Simulation summary

1. the reaction Al(N(CH3)2)2(iPr-amd)* → Al(N(CH3)2)2* + iPr-amd* on Al/Cu-terminated θ-CuAl2(101), iPr-amd: N,N'-diisopropylacetamidinate: harmonic transition-state theory on rev-vdW-DF2 (remark: this method missed its lab check on barriers; the surface itself rearranges; DFT didn't follow the whole path) log10 k_fwd (s⁻¹) at 200 °C -1.2, log10 k_fwd (s⁻¹) at 300 °C 1.1, log10 k_fwd (s⁻¹) at 400 °C 2.8, log10(k_rev/s⁻¹) at 300 °C, per site at unit coverages 0.1, log10 of the reactive sticking coefficient at 300 °C -4.7
2. tetragonal P42/nmc phase of ZrO2 with Y (3.12% of cation sites) and Gd (3.12% of cation sites), charge-balanced by vacancies on 1.56% of the O sublattice, cell and ions relaxed to zero stress, single Zr30YGdO63 SQS cell: DFT-PBEsol (remark: not checked against measurements) average ion-clamped dielectric constant ε∞ 5.51
3. a-In–Ga–Zn–O with cation ratio In:Ga:Zn = 1:3:6, O atom (bonded to 2 Ga and 2 Zn; 2.84 Å from the defect) at interstitial H (charge -1; as a hydroxyl; nearest metals Zn at 2.4 Å, Ga at 2.4 Å, Ga at 2.6 Å, Ga at 2.8 Å and Zn at 3.1 Å): DFT (r2SCAN) (remark: such values missed their lab check; a learned potential made the glass; metals trap two of the electrons, and in HSE06 such forms are almost never as stable as charge +1) nuclear quadrupole coupling constant C_Q of ¹⁷O -1.92 MHz, quadrupolar asymmetry parameter ηQ 0.55
4. amorphous InGaZnO4 with 6.9 OH per nm², C atom (in C6H16N2Zr; bonded to 3 H and N; one of 2 alike) of the adsorbed product of the step O-H* + O-Zr(NEtMe)3* → (O)2Zr(NEtMe)2* + HNEtMe (earlier: Zr(NEtMe)4 binds at O-H and loses NEtMe as HNEtMe), coverage 0.86 per nm²: r²SCAN ΔSCF on r²SCAN+rVV10 geometries (remark: its lab check passed, but had no case like this; one small patch, and a learned potential made the glass; the surface is metastable, as it has a lower form; the product may have lower forms) EB(C 1s) (adsorbate-free surface E_vac = 0, calibrated to one experimental line) 290.18 eV
5. the gas-phase dissociative ionization e⁻ + Fe(chd)(CO)3 → Fe(chd)(CO)2 + CO⁺ + 2 e⁻, chd: 1,3-cyclohexadiene: r²SCAN-D4//ωB97X-D3(BJ) (remark: not checked against measurements; the double hybrid and the other functionals disagree; a ground state's spin is unsure) thermodynamic energy threshold E_thr at 0 K 16.05 eV
6. N penetration into RuAl(110) (Al/Ru termination), weakest-bound N_ads of 4 per cell (5.3 atoms nm⁻²), starting in the first 2.15 Å below the surface and ending 2.15–4.3 Å below it, both at minimum-energy sites, coadsorbates staying on the surface: rev-vdW-DF2 (remark: not checked against measurements; not the effective barrier, as the route passes a lower minimum that would trap the atom) ETS − EIS without zero-point energy 1.97 eV
7. GaN(0001) with every outermost Ga singly capped (OH:H2O = 3:1), after adsorptive uptake of 3.8 HCl nm⁻², in-plane supercell area: 1.05 nm2: r²SCAN+rVV10 (remark: a rebuilt layer, which a real surface needn't reach; the polar slab has an unscreened field; the starting surface has a lower form) mean QTAIM (Bader) atomic charge of surface Ga in the modified surface, 1 added Cl attached 1.69 e
8. 4H-SiC, Al_C, C k-site, spin moment 1 μB at q = +2, 2 μB at q = +1, not the ground-state structure at q = +1 but a metastable one: DD-r²SCAN (remark: the same atoms are lower as another defect; the spin is unsure; such barriers missed their lab check, and real ones can be far lower) classical barrier for electron capture at charge state +2 (configuration-coordinate diagram) 2.08 eV, ΔEb for e⁻ capture (Marcus), initial charge state +2 0.67 eV
9. a-HfO2 surface at a coverage of 6.7 OH/nm², band of the O-H stretch of OH bonded to two Hf (2 modes per cell) at the reacting site before the step O-H* + MoO2Cl2 → O-MoO2Cl* + HCl, slab model with a cell area of 1.2 nm²: r²SCAN+rVV10 (remark: such values missed their lab check in r2SCAN+rVV10; one small patch, and a learned potential made the glass) intensity-weighted ⟨ν̃_harm⟩ 3814 cm⁻¹, Morse-estimated fundamental ν01 3627 cm⁻¹, harmonic frequency with H replaced by D 2777 cm⁻¹
10. lone Mo adatom on the Mn-alloyed Ta(110) surface, with Mn in 25% of top-layer sites: transition-state theory on RPBE with PBEsol's prefactor (remark: not checked against measurements; a lower route may have been missed; the clean slab's structure differs between functionals; the added element's arrangement is assumed; the prefactor is assumed, and may be tenfold off) kex per path, adatom ↔ surface atom (T = 25 °C) 10 s⁻¹, kex per path, adatom ↔ surface atom (T = 100 °C) 2200 s⁻¹, kex per path, adatom ↔ surface atom (T = 250 °C) 990000 s⁻¹, kex per path, adatom ↔ surface atom (T = 400 °C) 2.9e+07 s⁻¹
11. Q³ α-cristobalite SiO2(101) surface (4.9 SiOH nm⁻²), band of the rock of CH3 bonded to Si (the highest in wavenumber of 3 such; 3 modes per cell) at the reacting site before the step O-SiMe3* + GaMe3 → O-GaMe2* + SiMe4 (earlier: SiMe3(NMe2) binds at O-H and loses NMe2 as HNMe2), slab model with a cell area of 1.6 nm²: DFT-PBEsol (remark: not checked against measurements) surface-normal component of the infrared intensity per cell 48 km/mol
12. cubic GaP, Os_Ga, charge 0, spin 1/2, about C3v symmetry, nucleus: P with 1 Os at 2.30 Å and 3 Ga at 2.37 Å, 2.3 Å from the atom with the most spin: PBEsol on HSE06 geometries (remark: the isotropic part lacks core polarization; in a test radical the isotropic part was over 25% off the all-electron value) ³¹P isotropic hyperfine interaction a_iso 80.5 MHz, dipolar ³¹P hyperfine coupling T (A∥ = A_iso + 2T) 29.4 MHz
13. Ga vacancy-2H complex in the near-interface region of Al2SiO5 on GaN(0001), 3.5 Å inside GaN from interface 1, Al2SiO5/GaN on the (0001) Ga face: hybrid DFT (HSE06) (remark: one site in one model; the defect moves or rebonds away from this site; includes a wider rearrangement of the stack; not checked against measurements) binding energy (positive if bound) relative to 2 separate atoms of interstitial H 5.1 Å into the GaN (Fermi level at mid-gap of GaN) 5.98 eV
14. W in Pm-3n, C trapped at a vacancy, the lowest of the inequivalent W sites: r²SCAN+rVV10 on rescaled r²SCAN geometries (remark: not checked against measurements) common logarithm of the vacancy content per matrix atom that puts half of the C in C–vacancy complexes at 100 °C -25.9, common logarithm of the vacancy content per matrix atom that puts half of the C in C–vacancy complexes at 400 °C -14.3, common logarithm of the vacancy content per matrix atom that puts half of the C in C–vacancy complexes at 800 °C -8.9
15. GeSi3 in P-4m2, Mg_Si, ordered alloy, Wyckoff 2g, site coordination 2 Si + 2 Ge, d_avg = 2.38 Å: DD-RSH-CAM (remark: this method missed its lab check) most positive stable charge 0.00 e
16. cubic rocksalt (B1) ZnO with sodium and yttrium substituting 4.17% and 4.17% of the cations, respectively, cell and ions relaxed to zero stress, single Zn44Na2Y2O48 SQS cell: DFT (LDA) (remark: not checked against measurements) a-axis lattice constant 4.249 Å
17. monoclinic ZrO2 in P21/c, La on Zr's site next to Sc on Zr's site, charge -1, spin 1/2, about C1 symmetry, nucleus: O with 1 Sc at 2.04 Å, 1 Zr at 2.09 Å, 1 O at 2.12 Å and 1 La at 2.37 Å, with the most spin: DD-PBE0 on HSE06 geometries (remark: this charge is never the stable one) ¹⁷O isotropic hyperfine coupling constant -56.2 MHz, anisotropic part b of the ¹⁷O hyperfine interaction (A∥ = a_iso + 2b) -78.0 MHz, ¹⁷O nuclear quadrupole coupling e²Qq/h -8.04 MHz, atomic spin population (Voronoi partitioning) 0.480 electrons
18. a-In–Ga–Zn–O with cation ratio In:Ga:Zn = 3:2:1, In atom (bonded to 6 O; 3.63 Å from the defect) at an O vacancy (charge 0; the missing O was bonded to 2 In and 1 Ga; nearest metals In at 1.5 Å, In at 1.8 Å, Ga at 2.2 Å, In at 3.6 Å and Ga at 3.7 Å): DFT (r2SCAN) (remark: not checked against measurements; a learned potential made the glass; the structure isn't a minimum in HSE06; with the core hole its sign may differ) In 1s XPS binding energy shift (initial-state approximation) referenced to the mean of all In sites in the defect-free film -0.08 eV, change in the atom's initial-state In 1s binding energy on introducing the defect 0.01 eV
19. formation of Nb(GeH2F)F4 from NbF5 and GeH2 via gas-phase insertion: transition-state theory with Eckart tunneling on r²SCAN-D4//ωB97X-D3(BJ) (remark: the same calculation in ωB97M-V missed its lab check on rates; in ωB97M-V at 300 °C it's limited by collisions, so only an upper bound; overstated, as the saddle lies below the reactants; may be far slower at low pressure) log10 of the high-pressure-limit rate constant (cm³ molecule⁻¹ s⁻¹) at 100 °C -9.5, log10 of the high-pressure-limit rate constant (cm³ molecule⁻¹ s⁻¹) at 200 °C -9.5, log10 of the high-pressure-limit rate constant (cm³ molecule⁻¹ s⁻¹) at 300 °C -9.4, log10 of the high-pressure-limit rate constant (cm³ molecule⁻¹ s⁻¹) at 400 °C -9.4
20. clean Al(111), surface Al atom (bonded to 6 Al, and to N of the adsorbate; 0.5 Å above the adsorbate-free surface's top heavy atom) beside intact adsorbed SiH3(NMe2), surface concentration Γ = 0.91 nm⁻²: PBEsol ΔSCF on r²SCAN+rVV10 geometries (remark: its lab check passed, but had no case like this) Al 2p3/2 core-level binding energy relative to EF (calibrated against one experimental peak) 73.12 eV, XPS chemical shift of Al 2p3/2 from the substrate component 0.47 eV
21. [Au(CH3N5)(OH)(H2O)2]²⁺ + CH2N5⁻ = [Au(CH3N5)2(OH)2]⁺ + H2O (aqueous), ligand, in any protonation state: 5-aminotetrazolate: ωB97M-V/SMD//B3LYP-D4 with 12 explicit outer waters plus a DLPNO-CCSD(T) correction found without them (remark: the same calculation in ωB97M-V/SMD missed its lab check; the method's mean absolute error on like measurements is 2.3 log units) log K for binding at 25 °C 12.4
22. Zn on Hf's site near the interface of amorphous HfO2 on amorphous InGaZn4O7, 1.1 Å into the amorphous HfO2 from interface 2, at a site bonded to 6 O: hybrid DFT (HSE06) (remark: one site in one model) total spin magnetisation in charge state -1 1 μ_B, length of the shortest bond formed by the Zn atom, with O, charge state -1 1.902 Å, IAO-based partial atomic charge on Zn at total charge -1 1.50 e, highest Hirshfeld atomic spin density, on O, q = -1 0.65 μ_B
23. wurtzite AlN, Hf_Al–Zn_Al, charge -1, spin 1/2, about Cs symmetry, nucleus: Al with 4 N at 1.87 to 1.91 Å, 3.26 Å from the atom with the most spin: hybrid DFT (HSE06) e²qQ/h of ²⁷Al 3.46 MHz, electric field gradient asymmetry parameter 0.30, atomic spin population (Voronoi partitioning) 0.011 electrons, s contribution to the site's PAW-sphere spin magnetisation 0.004 electrons, PAW-sphere p spin population of the atom 0.004 electrons, d-orbital spin population in the atom's PAW sphere 0.001 electrons
24. HfZrO4 in Pc, Ga on Hf's site next to N on O's site, polar orthorhombic phase, Hf and Zr in alternate (001) planes, charge -1, spin 1/2, on the O site with 2 Hf and 1 Zr at a mean 2.11 Å, about C1 symmetry, nucleus: O with 2 Hf at 2.03 to 2.16 Å and 1 Zr at 2.16 Å, 2.68 Å from the atom with the most spin: DD-PBE0 on HSE06 geometries (remark: this charge is never the stable one) ¹⁷O isotropic hyperfine coupling constant -15.0 MHz, anisotropic part b of the ¹⁷O hyperfine interaction (A∥ = a_iso + 2b) -7.76 MHz, ¹⁷O nuclear quadrupole coupling e²Qq/h 1.55 MHz, atomic spin population (Voronoi partitioning) 0.045 electrons